Calculated properties

PBEsol predicts that the (11-20) surface of KMgSbCl6 (space group P312) (10.0 Å film) has a surface energy σ of 0.19 J m⁻².
r²SCAN predicts that a N(C) center (site 1 of 2) in Ti4C3Bi (space group P63/mmc, no. 194) (4.17% N substitution) has a length of lattice vector a of 3.171 angstrom, a lattice parameter c of 23.66 angstrom, an average bond length at the dopant site (6 nearest neighbors) of 2.169 angstrom and a volume change per atom of -0.194 %.